DFT results

PBE predicts that the (0 1 0) facet of Ga₃Al₂As₄Sb (Imm2, No. 44) (film thickness 4.1 Å) has an E_surf of 0.46 J m-2.